Calculated properties

DFT-r2SCAN gives interstitial B at the Σ5 (310)[001] symmetric tilt grain boundary in fluorite CoSi2 (solute coverage 1.12 atoms/nm²) (remark: not checked against measurements; a lower structure may exist) a segregation energy relative to the equivalent site in bulk CoSi$_{2}$ (negative if bound), most stable site of -2.69 eV.